{"formula": "AlxGa1−xN (x = 0.0625)/AlxGa1−xN (x = 0.25) interface on a (0001) Al0.0625Ga0.9375N substrate", "xc": "HSE06+SOC", "conduction band offset (Al0.25Ga0.75N relative to Al0.0625Ga0.9375N) [eV]": 0.215, "calculated band gap of Al0.0625Ga0.9375N [eV]": 3.355, "calculated band gap of Al0.25Ga0.75N [eV]": 3.709}
{"formula": "SrHfO3/PbHfxSn1−xO3 (x = 0.5) interface on a (001) PbHf0.5Sn0.5O3 substrate", "xc": "a dielectric-dependent hybrid+SOC", "remark": "this method failed a lab check: barrier for electrons", "conduction band offset (PbHf0.5Sn0.5O3 relative to SrHfO3) [eV]": -1.751}